DFT results

Q: What does DFT (LDA) give for tetragonal ScZrP2 (scandium zirconium phosphide) (space group P4/mmm)?
A: The DOS within ~0.2 eV of EF is 0.363 states/eV per atom and the mean magnitude of the group velocity on the Fermi surface is 6.761 10⁵ m/s.

Q: What does DFT-r2SCAN give for NbRu5Si4 (space group P4/mmm)?
A: The DOS within ~0.2 eV of EF is 0.353 states/eV per atom.

Task: estimate the HISS result for cubic Mg-Y-Cu compound MgYCu2 (space group Fm-3m) (same cell size and shape as MgYAu2).
Answer: DOS within ~0.2 eV of EF 0.765 states/eV per atom and mean magnitude of the group velocity on the Fermi surface 5.353 10⁵ m/s

Q: What does DFT-r2SCAN give for tetragonal Y-Cu-Tl compound YCuTl5 (space group P4/mmm) (same cell size and shape as YCuIn5) (remark: doubtful)?
A: The DOS within ~0.2 eV of EF is 0.458 states/eV per atom.